| compound | symmetry | system | functional | remark | result |
|---|---|---|---|---|---|
| Sc5S6 | C2/m | dilute Cu solute | DFT (r2SCAN) | it replaces Sc; with a chemical potential of -2.12 eV for the replaced atom | dissolution energy from the elemental solute 1.15 eV |
| Cr4GeS8 (100) | No. 216 | top layer 2 S, then 2 S and 2 Cr, from the bulk band edges | hybrid DFT (HSE06) | - | ionization potential (IP) 6.28 eV |
| In0.5Ga0.5Se | No. 160 | disordered solid solution | r²SCAN+rVV10 | - | mean separation between nearest-neighbor indium atoms 2.75 Å; mean nearest-neighbor In–Ga bond distance 2.61 Å; mean nearest-neighbor In–Se bond distance 2.64 Å; mean separation between nearest-neighbor gallium atoms 2.47 Å; mean nearest-neighbor Ga–Se bond distance 2.47 Å |
| HfTeS4 | No. 12 | - | r²SCAN+rVV10 | - | electron affinity EEA of the free-standing monolayer 4.67 eV; monolayer thickness between outermost atomic centers 2.95 Å; lattice strain on going from bulk to free-standing monolayer 0.0 %; bulk interlayer spacing 5.86 Å; shortest interlayer contact 3.58 Å |
| skippenite (Bi2TeSe2) | - | tellurium on the bismuth site | hybrid DFT (HSE06) | - | (1+/1-) CTL above the VBM 0.78 eV; (1+/1-) CTL below the CBM 0.41 eV |
| LaGaTe2 | P21/m | Sb on Te's site, site 2e at 0.72 0.25 0.93, in the growth that favours it most | r²SCAN+rVV10 with HSE06 band edges | further charges may be stable | E_form (EF at midgap) 0.54 eV |
| shandite Co3InSnS2 | - | interstitial hydrogen, in the growth that favours it most | r²SCAN with HSE06 band edges | - | E_form (EF at midgap) 1.06 eV |
| NbVO5 (101) | No. 62 | top layer half a plane of O, then Nb, from the bulk band edges | DFT (r2SCAN) | - | E_vac − E_CBM 6.50 eV |
| Ba2SnTe2S2 (001) | No. 11 | top layer Ba, then Te, from the bulk band edges | r²SCAN+rVV10 | - | ionization potential (IP) 3.63 eV |
| K2UO4 | No. 139 | oxygen self-interstitial | hybrid DFT (HSE06) | further charges may be stable | (0/2-) CTL above the VBM 3.22 eV; (0/2-) CTL below the CBM 0.70 eV |
| Ba2ZnSe3 (100) | No. 62 | top layer half a plane of Ba, then Se, from the bulk band edges | r²SCAN+rVV10 | - | E_vac − E_CBM 2.52 eV |
| chalcopyrite GaSb0.5As0.5 | - | arsenic self-interstitial | r²SCAN+rVV10 with HSE06 band edges | further charges may be stable | ZPL (h⁺ capture at q = 0) 0.60 eV; lattice reorganization energy λ (h⁺ capture, initial q = 0) 0.61 eV |
| SrPtIn | No. 62 | neutral missing strontium atom, Sr-rich | DFT (r2SCAN) | - | formation energy without structural relaxation 3.06 eV; net moment change 0.0 Bohr magnetons |
| orthorhombic AgInS2 | - | nickel incorporated on the indium sublattice | r²SCAN with HSE06 band edges | further charges may be stable | number of unpaired electrons (q = 0) 3; number of unpaired electrons (q = -1) 2 |
| maricite-type AgMgVO4 | - | lithium incorporated on the magnesium sublattice | r²SCAN with HSE06 band edges | further charges may be stable | FWHM at 300 K of the luminescence from electron capture by a centre of charge 0 0.54 eV |
| corundum Al2O3 | - | v_O-mediated F_O diffusion, q=+1 | DFT (r2SCAN) | At the highest saddle the closed shell isn't the lowest electronic state; this method missed its lab check | three-dimensional diffusion barrier 4.71 eV |
| NbV2B4 | Immm | (011) surface, ending in half a plane of Nb over V | DFT (r2SCAN) | - | mean of the two principal surface stresses (tension positive) 2.3 N/m |
| NaBH4 | No. 137 | silicon incorporated on the boron sublattice | r²SCAN with HSE06 band edges | further charges may be stable | 300 K emission peak width (FWHM) for capture of a VBM hole by the -1 charge state 0.88 eV |
| γ-TiAl | No. 123 | silicon dissolved at low concentration | DFT (r2SCAN) | it replaces Al; with a chemical potential of -0.74 eV for the replaced atom | dissolution energy from the elemental solute -1.07 eV |
| monoclinic HfO2 | - | silicon–strontium defect pair (Si_Hf–Sr_Hf) | hybrid DFT (HSE06) | - | pair binding energy (EF = Ev + Eg/2, isolated defects minus complex) 0.98 eV |
| SiO2 | C2/c | (100) surface, ending in SiO over O | DFT (r2SCAN) | - | computed band gap at the surface 4.24 eV |
| MgO | Fm-3m | N on O's site next to interstitial H | hybrid DFT (HSE06) | - | metastable (3+/2+) CTL above the VBM 0.12 eV; metastable (3+/2+) CTL below the CBM 6.42 eV; metastable (1-/2-) CTL above the VBM 4.55 eV; metastable (1-/2-) CTL below the CBM 1.99 eV |
| ordered ZnSe0.5S0.5 | No. 115 | selenium on the zinc site | r²SCAN with HSE06 band edges | - | (2+/1+) CTL above the VBM 0.18 eV; (2+/1+) CTL below the CBM 2.58 eV; (1+/0) CTL above the VBM 0.62 eV; (1+/0) CTL below the CBM 2.14 eV; (0/1-) CTL above the VBM 2.01 eV; (0/1-) CTL below the CBM 0.75 eV |
| 4H-SiC | P63mc | B on Si's site next to a vacancy of Si | DFT (r2SCAN) | B_Si–v_Si can rearrange into a lower defect | (1-/2-) CTL above the VBM 1.38 eV; (2-/3-) CTL above the VBM 2.31 eV |